Relaxed structures from a DFT study of CH4 adsorbed on hydroxylated α-Al2O3(0001), with 5.1 terminal OH and 5.1 bridging OH per nm²

They can include metastable forms and reference structures, such as a clean host or a free molecule. Learned potentials proposed many of the starting structures, and made any amorphous part.

A slab (Al56CH32O98), relaxed in r2SCAN+rVV10 with the first 56 atoms held:
187
Lattice="12.5758 0 0 -6.2879 10.891 0 0 0 29" pbc="T T F"
H 12.078 0.426 5.001
H 7.579 1.984 5.002
H 3.086 3.545 5.004
H -1.402 5.098 5.001
H 6.686 6.653 5.001
H 2.189 8.203 5
H -2.3 9.76 5
O 7.993 1.371 5.608
O 3.509 2.935 5.607
O -0.982 4.489 5.608
O 7.103 6.043 5.608
O 2.608 7.595 5.608
O -1.886 9.149 5.608
O 6.199 10.703 5.608
H 1.772 1.181 7.071
H 9.855 2.739 7.071
H 5.361 4.297 7.069
H 0.868 5.855 7.068
H -3.622 7.409 7.069
H 4.464 8.963 7.069
H -0.028 10.52 7.068
Al 7.934 1.521 7.303
Al 3.443 3.078 7.303
Al -1.048 4.633 7.303
Al 7.036 6.189 7.303
Al 2.545 7.744 7.303
Al -1.947 9.3 7.302
Al 6.138 10.855 7.303
O 1.209 1.086 7.858
O 9.293 2.642 7.858
O 4.803 4.198 7.859
O 0.311 5.755 7.858
O -4.18 7.31 7.858
O 3.904 8.866 7.857
O -0.588 10.422 7.856
O 10.981 0.625 8.012
O 3.784 1.529 8.037
O 6.489 2.181 8.012
O -0.707 3.085 8.038
O 1.997 3.737 8.011
O 7.378 4.64 8.038
O -2.493 5.293 8.012
O 2.887 6.196 8.038
O 5.591 6.848 8.012
O -1.605 7.752 8.038
O 1.1 8.405 8.012
O 6.479 9.307 8.038
O -3.392 9.96 8.012
O 1.988 10.864 8.038
Al 5.336 1.127 8.858
Al 0.845 2.683 8.858
Al 8.929 4.239 8.858
Al 4.438 5.795 8.858
Al -0.054 7.351 8.858
Al -4.545 8.906 8.858
Al 3.539 10.462 8.858
Al 2.732 0.52 9.203
Al 10.817 2.076 9.203
Al 6.325 3.632 9.202
Al 1.834 5.189 9.202
Al -2.658 6.744 9.202
Al 5.427 8.3 9.203
Al 0.936 9.856 9.202
O 4.304 0.079 10.098
O 6.745 0.548 10.128
O 9.608 0.964 10.14
O -0.186 1.635 10.098
O 2.254 2.104 10.128
O 5.116 2.52 10.14
O 7.898 3.191 10.098
O 10.339 3.66 10.128
O 0.625 4.076 10.14
O 3.406 4.747 10.097
O 5.847 5.215 10.128
O 8.709 5.632 10.14
O -1.085 6.303 10.098
O 1.356 6.772 10.128
O 4.218 7.188 10.14
O 6.999 7.859 10.098
O -3.135 8.328 10.129
O -0.274 8.744 10.14
O 2.508 9.414 10.097
O 4.95 9.883 10.129
O -4.765 10.299 10.141
Al 12.561 0.004 10.956
Al 8.069 1.56 10.954
Al 3.578 3.116 10.954
Al -0.914 4.672 10.953
Al 7.171 6.228 10.953
Al 2.68 7.784 10.954
Al -1.812 9.34 10.955
Al 5.405 1.031 11.462
Al 0.914 2.587 11.462
Al 8.999 4.142 11.461
Al 4.507 5.698 11.461
Al 0.016 7.255 11.461
Al -4.475 8.81 11.462
Al 3.61 10.366 11.462
O 8.359 0.07 12.275
O 11.221 0.488 12.289
O 1.087 0.956 12.321
O 3.866 1.626 12.277
O 6.729 2.044 12.288
O 9.171 2.512 12.319
O -0.625 3.182 12.274
O 2.238 3.599 12.287
O 4.679 4.068 12.319
O 7.46 4.737 12.275
O -2.254 5.156 12.287
O 0.188 5.624 12.317
O 2.968 6.294 12.275
O 5.831 6.711 12.286
O 8.273 7.179 12.319
O -1.523 7.851 12.276
O 1.34 8.267 12.287
O 3.782 8.735 12.319
O 6.563 9.406 12.278
O -3.152 9.824 12.291
O -0.71 10.292 12.32
Al 2.658 0.516 13.221
Al 10.743 2.071 13.219
Al 6.25 3.626 13.219
Al 1.759 5.183 13.218
Al -2.731 6.738 13.219
Al 5.353 8.293 13.22
Al 0.862 9.849 13.218
Al 8.14 1.465 13.552
Al 3.646 3.021 13.553
Al -0.845 4.577 13.551
Al 7.24 6.131 13.551
Al 2.749 7.688 13.553
Al -1.742 9.245 13.555
Al -6.233 10.8 13.556
O 6.987 0.411 14.403
O 9.689 1.058 14.379
O 2.493 1.969 14.408
O 5.196 2.615 14.378
O -1.998 3.525 14.405
O 0.705 4.172 14.374
O 6.087 5.08 14.405
O 8.789 5.727 14.378
O 1.595 6.636 14.405
O 4.298 7.281 14.379
O -2.894 8.192 14.407
O -0.192 8.838 14.379
O 5.189 9.748 14.407
O -4.683 10.393 14.385
O -0.311 1.504 14.565
O 7.773 3.058 14.566
O 3.281 4.614 14.565
O -1.211 6.17 14.562
O 6.87 7.725 14.556
O 2.384 9.282 14.563
O -2.105 10.84 14.57
Al 5.545 1.071 15.115
Al 1.048 2.63 15.119
Al 9.133 4.181 15.117
Al 4.641 5.736 15.117
Al 0.149 7.291 15.117
Al -4.345 8.841 15.113
Al 3.743 10.404 15.118
H 11.711 1.401 15.357
H 7.221 2.951 15.359
H 2.727 4.51 15.357
H -1.763 6.065 15.355
H 6.325 7.619 15.353
H 1.829 9.178 15.354
H -2.668 10.742 15.355
O 5.517 1.239 16.81
O 0.985 2.798 16.809
O 9.075 4.335 16.811
O 4.582 5.884 16.812
O 0.085 7.437 16.812
O -4.432 8.948 16.811
O 3.68 10.552 16.812
H 5.937 0.626 17.411
H 1.41 2.203 17.427
H 9.494 3.726 17.418
H 5.005 5.276 17.417
H 0.5 6.821 17.415
H -4.002 8.331 17.402
H 4.099 9.942 17.418
H 2.082 0.131 18.238
H 3.376 1.362 18.274
C 2.655 0.806 18.873
H 1.99 1.49 19.401
H 3.197 0.213 19.608

A slab (Al56CH32O98), relaxed in r2SCAN+rVV10 with the first 56 atoms held:
187
Lattice="12.5758 0 0 -6.2879 10.891 0 0 0 29" pbc="T T F"
H 12.078 0.426 5.001
H 7.579 1.984 5.002
H 3.086 3.545 5.004
H -1.402 5.098 5.001
H 6.686 6.653 5.001
H 2.189 8.203 5
H -2.3 9.76 5
O 7.993 1.371 5.608
O 3.509 2.935 5.607
O -0.982 4.489 5.608
O 7.103 6.043 5.608
O 2.608 7.595 5.608
O -1.886 9.149 5.608
O 6.199 10.703 5.608
H 1.772 1.181 7.071
H 9.855 2.739 7.071
H 5.361 4.297 7.069
H 0.868 5.855 7.068
H -3.622 7.409 7.069
H 4.464 8.963 7.069
H -0.028 10.52 7.068
Al 7.934 1.521 7.303
Al 3.443 3.078 7.303
Al -1.048 4.633 7.303
Al 7.036 6.189 7.303
Al 2.545 7.744 7.303
Al -1.947 9.3 7.302
Al 6.138 10.855 7.303
O 1.209 1.086 7.858
O 9.293 2.642 7.858
O 4.803 4.198 7.859
O 0.311 5.755 7.858
O -4.18 7.31 7.858
O 3.904 8.866 7.857
O -0.588 10.422 7.856
O 10.981 0.625 8.012
O 3.784 1.529 8.037
O 6.489 2.181 8.012
O -0.707 3.085 8.038
O 1.997 3.737 8.011
O 7.378 4.64 8.038
O -2.493 5.293 8.012
O 2.887 6.196 8.038
O 5.591 6.848 8.012
O -1.605 7.752 8.038
O 1.1 8.405 8.012
O 6.479 9.307 8.038
O -3.392 9.96 8.012
O 1.988 10.864 8.038
Al 5.336 1.127 8.858
Al 0.845 2.683 8.858
Al 8.929 4.239 8.858
Al 4.438 5.795 8.858
Al -0.054 7.351 8.858
Al -4.545 8.906 8.858
Al 3.539 10.462 8.858
Al 2.732 0.52 9.203
Al 10.817 2.076 9.203
Al 6.325 3.632 9.202
Al 1.834 5.189 9.202
Al -2.658 6.744 9.202
Al 5.427 8.3 9.203
Al 0.936 9.856 9.202
O 4.304 0.079 10.098
O 6.745 0.548 10.128
O 9.608 0.964 10.14
O -0.186 1.635 10.098
O 2.254 2.104 10.128
O 5.115 2.52 10.14
O 7.898 3.191 10.098
O 10.339 3.66 10.128
O 0.624 4.076 10.14
O 3.406 4.747 10.097
O 5.847 5.216 10.128
O 8.709 5.632 10.14
O -1.085 6.303 10.098
O 1.356 6.772 10.128
O 4.217 7.188 10.14
O 6.999 7.859 10.098
O -3.135 8.328 10.129
O -0.274 8.744 10.14
O 2.508 9.414 10.097
O 4.949 9.883 10.129
O -4.765 10.299 10.141
Al 12.561 0.004 10.955
Al 8.069 1.56 10.954
Al 3.578 3.116 10.954
Al -0.914 4.672 10.953
Al 7.171 6.228 10.953
Al 2.679 7.784 10.954
Al -1.812 9.34 10.955
Al 5.405 1.031 11.462
Al 0.914 2.587 11.462
Al 8.999 4.142 11.461
Al 4.507 5.698 11.461
Al 0.015 7.255 11.461
Al -4.475 8.81 11.462
Al 3.609 10.366 11.462
O 8.359 0.07 12.275
O 11.221 0.488 12.289
O 1.087 0.956 12.321
O 3.866 1.626 12.276
O 6.729 2.044 12.288
O 9.171 2.512 12.319
O -0.625 3.182 12.274
O 2.238 3.599 12.287
O 4.679 4.068 12.319
O 7.46 4.737 12.275
O -2.254 5.156 12.287
O 0.188 5.624 12.317
O 2.968 6.294 12.275
O 5.831 6.711 12.286
O 8.273 7.179 12.319
O -1.523 7.851 12.276
O 1.339 8.267 12.287
O 3.782 8.735 12.319
O 6.563 9.406 12.277
O -3.152 9.824 12.291
O -0.711 10.292 12.32
Al 2.657 0.516 13.22
Al 10.743 2.07 13.219
Al 6.25 3.626 13.219
Al 1.759 5.182 13.218
Al -2.732 6.738 13.219
Al 5.353 8.293 13.22
Al 0.862 9.849 13.218
Al 8.14 1.465 13.552
Al 3.646 3.021 13.553
Al -0.845 4.577 13.552
Al 7.239 6.131 13.551
Al 2.749 7.688 13.553
Al -1.742 9.245 13.555
Al -6.233 10.8 13.555
O 6.987 0.411 14.403
O 9.689 1.058 14.379
O 2.493 1.969 14.408
O 5.196 2.615 14.377
O -1.998 3.525 14.405
O 0.705 4.171 14.374
O 6.086 5.08 14.405
O 8.789 5.727 14.378
O 1.595 6.636 14.405
O 4.298 7.281 14.379
O -2.895 8.192 14.407
O -0.192 8.838 14.379
O 5.189 9.748 14.407
O -4.683 10.393 14.384
O -0.311 1.504 14.564
O 7.773 3.058 14.565
O 3.28 4.615 14.564
O -1.211 6.171 14.562
O 6.87 7.725 14.556
O 2.383 9.282 14.562
O -2.105 10.84 14.57
Al 5.545 1.072 15.115
Al 1.048 2.628 15.12
Al 9.133 4.181 15.117
Al 4.641 5.735 15.117
Al 0.149 7.291 15.117
Al -4.345 8.842 15.114
Al 3.743 10.403 15.118
H 11.711 1.401 15.356
H 7.221 2.951 15.358
H 2.726 4.511 15.355
H -1.763 6.065 15.355
H 6.323 7.621 15.352
H 1.829 9.179 15.354
H -2.668 10.742 15.356
O 5.518 1.241 16.81
O 0.979 2.792 16.809
O 9.076 4.333 16.811
O 4.579 5.881 16.812
O 0.085 7.437 16.811
O -4.432 8.953 16.811
O 3.677 10.549 16.812
H 5.937 0.628 17.413
H 1.406 2.2 17.43
H 9.498 3.724 17.416
H 5 5.272 17.417
H 0.501 6.824 17.416
H -4.006 8.338 17.407
H 4.097 9.94 17.418
H 2.078 0.149 18.259
H 3.388 1.364 18.285
C 2.663 0.819 18.888
H 2.01 1.515 19.416
H 3.2 0.223 19.624
